Simulation summary

Within DFT (PBE), RbLaBi (I4/mmm) is found to have a density of 5.386 g/cm³, a mean distance to the nearest neighbour of 3.596 Å, a lattice constant a of 5.238 Å, a lattice constant c of 19.47 Å and a mean distance from the Rb site to its 13 nearest neighbours of 4.275 Å.
Within r2SCAN meta-GGA, LuYO3 (No. 194) is found to have a density of 6.963 g/cm³, a mean distance to the nearest neighbour of 2.206 Å, a lattice constant a of 3.663 Å, a lattice constant c of 12.80 Å and a mean distance from the Y site to its 5 nearest neighbours of 2.164 Å.
SnC (No. 156) was studied in DFT (PBE), where its density equals 6.636 g/cm³, its mean distance to the nearest neighbour equals 2.197 Å, its lattice constant a equals 3.588 Å, its lattice constant c equals 14.66 Å and its mean distance from the Sn site to its 4 nearest neighbours equals 2.198 Å.
In2O3 (No. 160) was studied in DFT (PBE), where its density equals 6.646 g/cm³, its mean distance to the nearest neighbour equals 2.147 Å, its lattice constant a equals 3.543 Å, its lattice constant c equals 19.15 Å and its shortest distance from In to another atom equals 2.051 Å. Measurements on In2O3 (Ia-3) find a density of 7.2 g/cm³.
SiGe (No. 156) was studied in DFT (PBEsol), where its density equals 3.933 g/cm³, its mean distance to the nearest neighbour equals 2.389 Å, its lattice constant a equals 3.911 Å, its lattice constant c equals 12.84 Å and its mean distance from the Si site to its 4 nearest neighbours equals 2.387 Å.
Within DFT (PBEsol), PbZnS2 (No. 166) is found to have a density of 6.873 g/cm³, a mean distance to the nearest neighbour of 2.653 Å, a lattice constant a of 3.821 Å, a lattice constant c of 19.30 Å and a mean distance from the S site to its 6 nearest neighbours of 2.741 Å.
Within r2SCAN meta-GGA, PtSi (No. 216) is found to have a density of 9.462 g/cm³, a mean distance to the nearest neighbour of 2.334 Å, a lattice constant a of 5.391 Å and a shortest distance from Pt to another atom of 2.334 Å. Measurements on PtSi (MnP type, Pnma) find a density of 12.394 g/cm³ (X-ray density).
Within DFT (PBE), ZnIn4SnN6 (No. 8) is found to have a density of 6.547 g/cm³, a mean distance to the nearest neighbour of 2.109 Å, a lattice constant a of 6.112 Å, a lattice constant b of 10.58 Å, a lattice constant c of 5.707 Å and a β of the conventional cell of 90.01 °.
body-centered cubic K was studied in DFT (PBE), where its density equals 0.889 g/cm³, its mean distance to the nearest neighbour equals 4.562 Å, its lattice constant a equals 5.267 Å and its mean distance from the K site to its 8 nearest neighbours equals 4.562 Å. In the lab, it shows a density of 860 kg/m³ (at STP) and a = 5.321 Å (cI2, 298 K).
Within DFT (PBE), antiperovskite Cr3GaN ((001) biaxial strain, ε = -2.4%) is found to have a density of 7.394 g/cm³, a mean distance to the nearest neighbour of 2.033 Å, a shortest distance from Ga to its first shell of neighbours of 2.638 Å, a longest distance from Ga to its first shell of neighbours of 2.687 Å and a strain normal to the (001) plane of 1.249 %.
Pb4SSeTe2 (No. 10) was studied in DFT (PBE), where its density equals 7.792 g/cm³, its mean distance to the nearest neighbour equals 3.115 Å, its lattice constant a equals 7.762 Å, its lattice constant b equals 4.481 Å, its lattice constant c equals 7.766 Å and its β of the conventional cell equals 109.4 °.
WNbS4 (P-3m1) was studied in PBE+D3(BJ), where its density equals 6.216 g/cm³, its mean distance to the nearest neighbour equals 2.436 Å, its lattice constant a equals 3.226 Å, its lattice constant c equals 24.00 Å and its mean distance from the Nb site to its 6 nearest neighbours equals 2.450 Å.
Within DFT (PBE), HfNiGe2 (No. 59) is found to have a density of 9.956 g/cm³, a mean distance to the nearest neighbour of 2.526 Å, a lattice constant a of 4.043 Å, a lattice constant b of 5.915 Å, a lattice constant c of 5.335 Å and a mean distance from the Ni site to its 12 nearest neighbours of 2.867 Å.
Mg2Hg3STe4 (No. 8) was studied in DFT (PBE), where its density equals 5.942 g/cm³, its mean distance to the nearest neighbour equals 2.731 Å, its lattice constant a equals 15.07 Å, its lattice constant b equals 4.563 Å, its lattice constant c equals 11.16 Å and its β of the conventional cell equals 119.7 °.
Within DFT (PBEsol), ZrSiC2 (No. 186) is found to have a density of 4.540 g/cm³, a mean distance to the nearest neighbour of 1.970 Å, a lattice constant a of 3.284 Å, a lattice constant c of 11.23 Å and a mean distance from the Zr site to its 4 nearest neighbours of 2.141 Å.
Within DFT (PBEsol), HfC (P63mc) is found to have a density of 11.05 g/cm³, a mean distance to the nearest neighbour of 2.182 Å, a lattice constant a of 3.781 Å, a lattice constant c of 9.251 Å and a mean distance from the Hf site to its 4 nearest neighbours of 2.208 Å. Experiment gives HfC (Fm-3m) a density of 12.7 g/cm³ (ceramic, 298 K).